Calculated properties

At the r²SCAN level, MgNiGa in I4mm (on the lattice of MgPdGa) shows an elastic stiffness constant C13 of 32.19 GPa, an elastic stiffness constant C33 of 75.05 GPa, an elastic stiffness constant C44 of 52.88 GPa and a Poisson's ratio ν_H in the Hill approximation of 0.252. At the rev-vdW-DF2 level, LuSe₅ in Cmcm (at 3 GPa) shows a V/N of 24.3 Å³ per atom. According to revTPSS, Pb₂HgSTe₂ in I4/mmm (remark: doubtful: it includes the strain energy of another functional's geometry) has a heat of formation of -0.23 eV/atom. According to DFT-LDA, Mo₄RhPt in F-43m has a density of states within about 0.2 eV of the Fermi energy of 0.799 states/eV per atom.